Sr3CaRh in C2/m
functional: r2SCAN
colour CIELAB (L*): 75
colour CIELAB (a*): 5
colour CIELAB (b*): -1
colour CIELAB (C*): 6